* YVN2 in P63/mmc, No. 194: PBEsol bulk modulus K 234 GPa
* Hg3SSe2 in Cc, (010) surface, 6.4 Å film: PBEsol valence band maximum below the vacuum level 5.31 eV
* BaHfF6 in Cmme, No. 67: r2SCAN (remark: doubtful: two programs disagree under PBEsol) formation energy per atom -4.24 eV per atom
* Ga5AlN3P3 in Cm, neutral P vacancy (site 1 of 3), 36-atom cell: PBEsol N(E) within ~0.4 eV of EF 0.091 states/eV per atom
* (10-10)-oriented Hf6CuAs2 surface in P-62m, No. 189, film thickness 12.7 Å: r2SCAN surface energy 1.82 J/m2
* Ru3PtPd2Si3 in Pm, No. 6, neutral Ru-site vacancy (next to 3 Pd, 2 Pt, 3 Ru and 5 Si), supercell of 36 atoms: r2SCAN mean radial displacement of the defect's first coordination shell (positive outward) 0.010 angstrom, maximum displacement of a host atom from its unrelaxed position 0.229 angstrom
* SrZnSb2 in I4/mmm, No. 139, neutral antisite Zn on the Sb sublattice (8-fold site), 40-atom simulation cell, with respect to the elemental phases: r2SCAN+SOC (remark: doubtful: it includes the strain energy of another functional's geometry) formation enthalpy 0.66 eV
* ordered In0.75Ga0.25P0.5Sb0.5 in P1, No. 1: MS1 theoretical energy gap between occupied and unoccupied states 0.171 eV
* SrTaNO2 in I4cm, No. 108: HSE06 crystallographic density Dx 7.942 g/cm³, average nearest-neighbor distance 2.065 angstrom, a 5.581 angstrom, lattice constant c 8.447 angstrom, mean interatomic distance between tantalum and its 5 nearest neighbouring atoms 1.987 angstrom
* CoAu3Al6 in P3m1, neutral Co-on-Au antisite (next to 7 Al), 40-atom cell: optB86b-vdW N(E) within ~0.4 eV of EF 0.239 states/eV per atom
* HfTa5N6 in P-3m1, No. 164, substitutional B on the N site (site 3 of 3), site fraction 1/24: PBEsol N(E) within ~0.4 eV of EF 0.324 states/eV per atom
* Zr3O in R-3c, No. 167, substitutional Nb on the Zr site, site fraction 1/24: PBEsol N(E) within ~0.4 eV of EF 0.635 states/eV per atom
* TiNbVIr, (110) thin film, approximately 13 Å thick: HSE06 N(E) within ~0.2 eV of EF 0.597 states/eV per atom
* Nb6Ni7, (10-11) thin film, approximately 8 Å thick: r2SCAN theoretical band gap Eg 0.00 eV
* (100)-oriented Bi2CuO4 surface in I4/mmm, No. 139, film thickness 5.9 Å: HSE06 (remark: doubtful: it includes the strain energy of another functional's geometry) surface energy 0.71 J/m2
* Nb4WC2N3 in P3m1, No. 156, substitutional O on the C site (site 1 of 2), site fraction 1/8: HSE03 N(E) within ~0.4 eV of EF 0.218 states/eV per atom
* NbFeSe2 in P21/c: r2SCAN (remark: doubtful: it includes the strain energy of another functional's geometry) formation energy per atom -0.64 eV per atom
* LaZn3Si in Fmm2, No. 42: PBEsol bulk modulus K 89 GPa
* BiGaTeO6 in P312, (11-20) surface, 10.4 Å film: HSEsol+SOC valence band maximum below the vacuum level 7.84 eV
* HfSn2S6 in P-3m1, No. 164: DD-r2SCANH theoretical widest band gap in the vicinity of the Fermi level 2.210 eV, theoretical energy gap between occupied and unoccupied states 2.210 eV
* ordered CdSe0.75Te0.25 in P-4m2, No. 115, substitutional Bi on the Se site (site 2 of 2), site fraction 1/12: r2SCANh (remark: doubtful) theoretical widest band gap in the vicinity of the Fermi level 0.386 eV, net magnetic moment of the simulation cell (spin only) 1 μ_B, largest on-site spin moment 0.326 μ_B
* Cu2Cr3AsS8 in R-3m, neutral H interstitial, 28-atom cell: PBEsol N(E) within ~0.4 eV of EF 0.304 states/eV per atom, degree of spin polarisation around EF 68.43 %, net magnetic moment of the simulation cell (spin only) 15.15 μ_B, largest on-site spin moment 2.484 μ_B
* Sr4PbO5 in I4, No. 79: HSE06 theoretical widest band gap in the vicinity of the Fermi level 3.748 eV, theoretical energy gap between occupied and unoccupied states 3.748 eV
* YTa2N4 in Cmcm, No. 63, substitutional O on the N site (next to 3 Ta and 2 Y), site fraction 1/24: HSE06 N(E) within ~0.4 eV of EF 0.134 states/eV per atom
* Y5Te, (110) thin film, ~13 Å thick, outermost Y replaced by La: HSE06 N(E) within ~0.2 eV of EF 1.033 states/eV per atom
* Ti4Ag3 in I4/mmm, Hf substituting for Ti (site 1 of 2), 1 in 20: PBEsol N(E) within ~0.4 eV of EF 0.660 states/eV per atom
* (010)-oriented ZnBi2F8 surface in C2/m, No. 12, film thickness 3.7 Å: HISS theoretical band gap Eg 6.11 eV
* LuSi2NbO8 in I-4, No. 82, substitutional Al on the Si site (site 2 of 2), site fraction 1/8: TASK net magnetic moment of the simulation cell (spin only) 1 μ_B, largest on-site spin moment 0.078 μ_B
* MgRhCo2C in P4/mmm, No. 123, neutral antisite C on the Co sublattice, 30-atom simulation cell, with respect to the elemental phases: HSE06 (remark: doubtful: it includes the strain energy of another functional's geometry) formation enthalpy 1.91 eV
* (010)-oriented NbCoAl surface in Pnma, No. 62, film thickness 7.7 Å: HSEsol theoretical band gap Eg 0.00 eV
* BaNi4Ga6 in P-6m2, No. 187, neutral H in an interstitial position, 33-atom simulation cell, with respect to the elemental phases: MACE-MPA-0 (machine-learned potential) (remark: doubtful: a label or description may not fit the structure that was computed) formation enthalpy -0.11 eV
* (010)-oriented FeSeS surface in P21/c, No. 14, film thickness 11.0 Å: PBEsol (remark: doubtful: the gap is so narrow that the bands may be crossed or inverted) theoretical band gap Eg 0.07 eV